Relaxed structures from a DFT study of an O vacancy holding one H in amorphous In-Sc oxide (In:Sc = 5:1)

They can include metastable forms and reference structures, such as a clean host or a free molecule. Learned potentials proposed many of the starting structures, and made any amorphous part.

A periodic cell (HIn50O89Sc10, charge +1), relaxed in HSE06:
150
Lattice="12.5252 0 0 0 12.5252 0 0 0 12.5252" pbc="T T T"
O 0.936 7.565 0.124
O 3.466 9.659 0.129
O 11.675 9.767 0.085
In 3.674 11.835 0.104
Sc 4.265 2.832 0.226
O 8.467 11.406 0.156
O 8.488 1.71 0.286
In 0.724 0.913 0.359
In 2.382 5.855 0.541
In 7.052 9.843 0.499
O 5.769 11.886 0.49
O 11.109 0.122 0.58
O 2.881 1.358 0.695
O 9.264 4.948 0.782
In 7.593 3.627 0.903
O 11.858 2.879 1.074
O 6.435 5.718 1.218
O 3.544 4.267 1.325
In 11.387 4.917 1.335
In 8.245 6.765 1.288
O 5.837 2.633 1.393
O 8.426 8.758 1.661
In 9.004 0.201 1.848
In 3.938 8.735 1.86
O 0.771 5.676 2.04
O 3.489 6.815 2.024
O 1.696 9.269 2.178
O 5.8 9.718 2.213
O 3.414 11.571 2.245
Sc 0.351 7.822 2.387
O 0.626 0.373 2.462
H 10.248 6.87 2.467
In 5.466 11.882 2.645
In 4.736 5.303 2.738
In 2.581 1.113 2.986
O 7.983 3.239 2.983
O 9.709 11.09 2.962
O 7.305 0.307 3.08
O 10.348 1.197 3.111
O 9.515 6.832 3.13
In 12.095 2.285 3.169
Sc 11.598 11.542 3.156
Sc 9.563 9.142 3.344
O 11.683 9.361 3.285
O 4.547 1.167 3.531
Sc 6.261 2.257 3.459
O 1.494 2.869 3.465
O 11.019 4.364 3.481
In 2.486 10.45 3.779
O 5.861 6.905 3.927
In 1.362 4.912 3.959
O 3.888 8.915 3.997
In 9.421 2.764 4.332
O 5.57 4.011 4.294
O 0.139 6.932 4.263
In 6.029 9.139 4.283
O 3.292 5.313 4.52
O 8.033 9.579 4.64
In 10.786 6.053 4.741
O 5.624 11.263 4.715
O 2.631 12.282 4.85
In 6.812 5.503 5.135
O 11.89 11.838 5.09
In 7.568 11.998 5.133
In 3.963 7.191 5.237
O 11.315 2.399 5.303
O 10.277 8.119 5.345
In 12.286 8.705 5.435
O 1.363 9.894 5.377
O 6.273 1.413 5.458
O 8.85 1.042 5.64
Sc 4.479 0.456 5.653
O 8.208 3.995 5.823
O 0.775 4.618 5.972
In 10.766 0.567 6.313
O 3.352 2.058 6.278
In 4.295 3.897 6.293
O 5.514 8.63 6.297
In 1.186 11.774 6.283
O 5.139 5.816 6.516
O 2.345 7.423 6.461
O 7.765 6.756 6.568
In 8.531 8.785 6.552
O 10.719 5.434 6.783
Sc 7.292 2.297 6.923
In 11.866 3.523 6.975
O 7.739 10.814 6.995
O 0.557 0.829 7.425
In 8.773 5.243 7.547
In 1.617 5.741 7.47
O 4.944 12.055 7.478
O 12.508 8.522 7.614
O 5.615 3.021 7.775
In 5.796 10.195 7.753
O 10.637 2.07 7.943
O 10.528 11.683 7.874
In 2.243 2.186 8.04
In 5.81 7.207 7.955
In 2.307 8.799 8.03
O 1.974 10.799 7.956
O 3.008 4.272 8.1
O 9.868 8.619 8.119
O 7.855 1.037 8.345
Sc 11.159 7.02 8.381
O 7.986 3.74 8.647
O 7.217 8.626 8.611
O 0.457 3.073 8.729
O 4.431 8.843 8.745
In 11.413 9.969 8.849
In 8.585 11.648 8.803
O 0.022 5.726 8.948
O 2.413 6.913 9.073
In 11.933 0.88 9.251
O 9.401 6.276 9.293
In 5.002 0.27 9.433
In 9.165 2.225 9.384
O 2.934 0.907 9.471
O 5.62 5.865 9.536
In 6.135 3.649 9.755
Sc 8.75 8.294 9.857
In 2.013 11.498 9.902
In 3.477 5.334 9.965
O 12.344 11.467 10.001
O 6.814 11.594 9.966
O 11.515 8.055 10.211
O 9.538 10.185 10.163
O 1.899 9.209 10.39
O 9.944 0.572 10.463
In 12.476 4.058 10.508
In 0.911 7.159 10.522
O 4.041 11.239 10.586
O 10.208 3.451 10.697
O 5.896 1.679 10.755
In 4.185 8.939 10.835
O 12.511 1.879 11.126
O 4.538 3.991 11.12
Sc 9.353 5.286 11.146
O 1.672 5.12 11.187
O 7.372 4.584 11.384
O 3.865 6.825 11.576
In 7.168 0.296 11.694
O 11.431 5.498 11.742
In 5.885 6.227 11.709
O 8.927 7.289 11.721
O 6.174 8.445 11.725
In 10.505 11.234 11.699
O 1.613 11.721 12.07
In 10.53 1.956 12.185
In 11.027 7.748 12.424
In 1.267 9.682 12.494
